Mg2SSe in P3m1, trigonal, (11-20)-oriented surface, 4.1 Å film
functional: PET-OMat-S (machine-learned potential)
surface energy σ: 0.40 J/m^2

TiNbGe2 in Cmmm, orthorhombic, (010)-oriented surface, 9.4 Å film
functional: DFT (PBEsol)
surface energy σ: 1.24 J/m^2

InAl2P2As in P3m1, (11-20) surface, 4.0 Å film
functional: MACE-MPA-0 (machine-learned potential)
surface energy σ: 0.57 J/m^2

Ta2NbAl9 in C2/m, (100) surface, 4.2 Å film
functional: SevenNet-0 (machine-learned potential)
surface energy σ: 1.80 J/m^2